First-principles data

Crystal  Symmetry  System  Functional  Remark  Result
Hg6Se4TeS  Cm  -  PBEsol  -  mean Te–neighbor distance (4 nearest neighbors) 2.778 Å; mean S–neighbor distance (4 nearest neighbors) 2.571 Å
Rb2PtP2  Cmcm  -  PBEsol  -  mean atomic volume 28 Å3/atom
Hg2PbS5SeZn3  Cm, No. 8  -  r2SCAN  -  lowest zone-center optical phonon frequency (negative if imaginary) 13.75 cm-1
Ga2MgN4Si  I-42m, No. 121  +1.5% biaxial strain in the (001) plane  r2SCAN  -  strain-induced change in total energy 3.321 meV atom⁻¹; mean in-plane stress σ∥ (positive = tensile) 3.280 GPa
CsO2Tl  R-3m, No. 166  -2.25% biaxial strain in the (0001) plane  LDA  -  lowest zone-center optical phonon frequency (negative if imaginary) 53.78 cm-1; ⟨ε∞⟩ 5.485; static refractive index n(0) averaged over directions 2.342
Cu2MgSr  P6_3/mmc, No. 194  -  PBEsol  -  mean atomic volume 22 Å3/atom
N3Ti2Y  I4/mmm, No. 139  on the lattice of YZr2N3  MS0  -  DOS within ~0.2 eV of EF 0.433 states/eV per atom
Mo2Nb4Ta3  P-3m1, No. 164  on the lattice of Nb4W3Mo2  AM05  -  calculated band-gap energy 0.0 eV
Cu6SnWSe4S4  Imm2  +2.4% biaxial strain in the (010) plane  HSE06  without LO-TO splitting  highest-frequency Γ mode without LO–TO splitting 442 cm-1
AgSnTi  P6_3/mmc, No. 194  -  MACE-MPA-0 (machine-learned potential)  -  mean atomic volume 19 Å3/atom
MoRu2Cu  P4/mmm  -  PBEsol  -  mean atomic volume 13 Å3/atom
sinoite (N2OSi2)  -  -  r2SCAN  -  calculated band-gap energy 5.6 eV